First-principles data

## MoMnKO4F in #33
r2SCAN results
largest atomic magnetic moment: 4.09 Bohr magnetons
magnetisation μ_0M: 0.00 T
E(lowest non-FM order) − E(FM): -45 meV per magnetic atom

## cubic cobalt diselenide in #205
r2SCAN+rVV10 results
largest atomic magnetic moment: 1.09 Bohr magnetons
magnetisation μ_0M: 0.23 T
absolute value of the spin polarization at E_F: 96 %
E(lowest non-FM order) − E(FM): 99 meV per magnetic atom

## CaCuZnMnSe4 in Cm
r2SCAN results
largest atomic magnetic moment: 4.26 Bohr magnetons
magnetisation μ_0M: 0.00 T
absolute value of the spin polarization at E_F: 0.00 %
E(lowest non-FM order) − E(FM): -102 meV per magnetic atom

## NbCrCo2 in P4/mmm
r2SCAN results
largest atomic magnetic moment: 2.69 Bohr magnetons
magnetisation μ_0M: 0.00 T
absolute value of the spin polarization at E_F: 0.00 %
E(lowest non-FM order) − E(FM): -9 meV per magnetic atom